Calculated properties

Calculations on an O atom (bonded to 1 In and 2 Ga; 2.83 Å from the defect) at an O vacancy holding one H (charge +1; as H on metal; the missing O was bonded to 2 In and 2 Ga; nearest metals Ga at 2.0 Å, In at 2.1 Å, Ga at 2.3 Å, In at 2.7 Å and Ga at 3.3 Å) in amorphous In-Ga oxide (In:Ga = 3:1) with r²SCAN (remark: such values missed their lab check; a learned potential made the glass) yield a ¹⁷O C_Q of 4.81 MHz and an asymmetry parameter of the nuclear quadrupole interaction of 0.40.

With r²SCAN, we obtain for an O atom (neighbours Ga at 2.01 Å (which has 5 O), In at 2.06 Å (5 O), Zn at 2.10 Å (4 O), In at 2.19 Å (6 O); 3.85 Å from the defect) at interstitial H (charge -1; as H on metal; nearest metals In at 1.8 Å, Ga at 2.1 Å, Ga at 2.6 Å, Ga at 2.8 Å and Ga at 2.8 Å) in melt-quenched amorphous InGaZnO4 (quench rate 3 K/ps) (remark: such values missed their lab check; a learned potential made the glass; usually not the lowest form at this charge; includes a lasting rearrangement of the glass) a ¹⁷O C_Q of 3.09 MHz and an asymmetry parameter of the nuclear quadrupole interaction of 0.50.

With r²SCAN, we obtain for an O atom (bonded to 1 Ga and 3 Zn; 2.85 Å from the defect) (the higher in coupling of 2 such) at an O vacancy holding two H (charge +2; as one H on metal and a hydroxyl; the missing O was bonded to 2 Ga and 1 Zn; nearest metals Ga at 1.8 Å, Ga at 1.9 Å, Zn at 2.3 Å, Zn at 2.7 Å and Zn at 3.6 Å) in amorphous Ga-Zn-O with Ga:Zn = 1:2 (remark: such values missed their lab check; a learned potential made the glass) a ¹⁷O C_Q of 3.72 MHz and an asymmetry parameter of the nuclear quadrupole interaction of 0.17.

Calculations on an O atom (bonded to 4 In at 2.10 to 2.40 Å) in a-In–Ga–Zn–O with cation ratio In:Ga:Zn = 3:1:2 (undefected host, quenched structure no. 7) with r2SCAN with semicore states (remark: such values missed their lab check; a learned potential made the glass) yield a ¹⁷O C_Q of -1.71 MHz.

With LAK on r2SCAN geometries, we obtain for an O atom (bonded to 2 Ga and 1 Zn; to 2 Ga and 2 Zn without the defect; 3.34 Å from the defect) at an O vacancy holding one H (charge -1; as H on metal; the missing O was bonded to 1 In and 2 Zn; nearest metals Zn at 1.9 Å, Zn at 1.9 Å, In at 2.5 Å, Zn at 3.0 Å and Ga at 3.1 Å) in a-In–Ga–Zn–O with cation ratio In:Ga:Zn = 1:1:4 (remark: such values missed their lab check; a learned potential made the glass; metals trap two of the electrons, and in HSE06 such forms are almost never as stable as charge +1; includes a lasting rearrangement of the glass) a ¹⁷O C_Q of 4.94 MHz.

Calculations on an O atom (bonded to 1 Ga and 3 Zn; 3.18 Å from the defect) at an O vacancy (charge +2; the missing O was bonded to 1 Ga and 2 Zn; nearest metals Zn at 1.9 Å, Ga at 2.4 Å, Zn at 2.5 Å, Ga at 2.8 Å and Zn at 3.6 Å) in a-In–Ga–Zn–O with cation ratio In:Ga:Zn = 1:3:6 with r²SCAN (remark: such values missed their lab check; a learned potential made the glass) yield a ¹⁷O C_Q of -2.78 MHz and an asymmetry parameter of the nuclear quadrupole interaction of 0.22.

With r²SCAN, we obtain for an O atom (neighbours Ga at 1.86 Å (which has 4 O), Ga at 1.99 Å (4 O), In at 2.05 Å (4 O); 2.4 Å from the defect) at an O vacancy holding two H (charge 0; as two H on metals; the missing O was bonded to 3 In and 1 Ga; nearest metals In at 2.2 Å, In at 2.2 Å, In at 2.2 Å, Ga at 2.3 Å and In at 3.1 Å) in a-In–Ga–Zn–O with cation ratio In:Ga:Zn = 4:1:1 (remark: such values missed their lab check; a learned potential made the glass) a ¹⁷O C_Q of 4.49 MHz and an asymmetry parameter of the nuclear quadrupole interaction of 0.27.

Calculations on an O atom (bonded to 1 In and 2 Ga; 3.30 Å from the defect) at interstitial H (charge -1; as a hydroxyl; nearest metals Ga at 2.3 Å, Ga at 2.6 Å, Ga at 2.7 Å, In at 2.8 Å and Ga at 3.1 Å) in amorphous In-Ga oxide (In:Ga = 1:2) with HSE06 on r2SCAN geometries (remark: such values missed their lab check; a learned potential made the glass; metals trap two of the electrons, and in HSE06 such forms are almost never as stable as charge +1; includes a lasting rearrangement of the glass) yield a ¹⁷O C_Q of 2.40 MHz.

With LAK on r2SCAN geometries, we obtain for an O atom (bonded to 2 Ga and 1 Zn; 3.37 Å from the defect) at an O vacancy holding one H (charge -1; as H on metal; the missing O was bonded to 1 In and 2 Ga; nearest metals Ga at 2.0 Å, In at 2.1 Å, Ga at 2.2 Å, Ga at 2.6 Å and Ga at 3.4 Å) in a-In–Ga–Zn–O with cation ratio In:Ga:Zn = 2:3:1 (remark: such values missed their lab check; a learned potential made the glass; it may ionize in a larger cell; metals trap two of the electrons, and in HSE06 such forms are almost never as stable as charge +1) a ¹⁷O C_Q of 3.89 MHz.

With r2SCAN with semicore states, we obtain for an O atom (bonded to 2 Ga and 1 Zn at 1.85 to 1.96 Å) in amorphous Ga-Zn-O with Ga:Zn = 1:1 (undefected host, quenched structure no. 2) (remark: such values missed their lab check; a learned potential made the glass) a ¹⁷O C_Q of 4.65 MHz.

Calculations on an O atom (bonded to 4 In; 3.74 Å from the defect) at interstitial H (charge +1; as a hydroxyl; nearest metals In at 2.6 Å, In at 2.6 Å, In at 3.0 Å, In at 3.1 Å and In at 3.2 Å) in a-In–Ga–Zn–O with cation ratio In:Ga:Zn = 10:1:1 with r²SCAN (remark: such values missed their lab check; a learned potential made the glass; includes a lasting rearrangement of the glass) yield a ¹⁷O C_Q of 1.14 MHz and an asymmetry parameter of the nuclear quadrupole interaction of 0.72.

With HSE06 on r2SCAN geometries, we obtain for an O atom (bonded to 2 In and 2 Zn; 2.92 Å from the defect) at interstitial H (charge -1; as H on metal; nearest metals Zn at 1.7 Å, In at 1.8 Å, Zn at 2.7 Å, Zn at 2.8 Å and Zn at 2.8 Å) in amorphous In-Zn-O with In:Zn = 1:1 (remark: such values missed their lab check; a learned potential made the glass; usually not the lowest form at this charge) a ¹⁷O C_Q of -1.92 MHz.